DFT results

C on Si's site near the interface of nitrided SiO2 on the polar faces of 4H-SiC, 1.9 Å into the amorphous SiO2 from interface 2, the C face, (000-1), of 4H-SiC against nitrided SiO2, at a site bonded to 4 O by HSE06 hybrid DFT (remark: one site in one model; includes a wider rearrangement of the stack; its rebonding leaves an atom further out short of a bond; involves a charge that breaks a bond of the interface's own; not converged with the cell's size; this method missed its lab check) => vertical charge transition level (charge -1 to -2) above the valence-band maximum of 4H-SiC 2.80 eV, energy gained by relaxing the defect in charge state -2 from the geometry of charge state -1 0.58 eV, ΔQ between the relaxed geometries of charge states -1 and -2 1.4 amu^½ Å